bare Mo(110) vs. methylated a-SiO2 as a SiOCH model (2.8 nm⁻² Si-CH3, 1.4 nm⁻² OH), initial uptake of bis(ethylcyclopentadienyl)ruthenium after the inhibitor aniline (100 Pa; a full layer wherever it stays), precursor partial pressure 10 Pa by transition-state theory on rev-vdW-DF2//r2SCAN+rVV10 (no better than guessing on published processes) (remark: this method missed its lab check on sticking probabilities; first steps on ideal surfaces, not a film's selectivity; one patch of a glass that a learned potential made; the limits are for a further step that takes 1 s or no time; the slab may have a lower form; this approach missed its lab check on selectivity; uptake on SiOCH is rough) -> lower limit of log10 of the uptake rate on Mo(110) over that on SiOCH (150 °C) -17.5, lower limit of log10 of the uptake rate on Mo(110) over that on SiOCH (250 °C) -12.9, lower limit of log10 of the uptake rate on Mo(110) over that on SiOCH (350 °C) -11.5, upper limit of log10 of the uptake rate on Mo(110) over that on SiOCH (150 °C) -3.3, upper limit of log10 of the uptake rate on Mo(110) over that on SiOCH (250 °C) -3.7, upper limit of log10 of the uptake rate on Mo(110) over that on SiOCH (350 °C) -3.8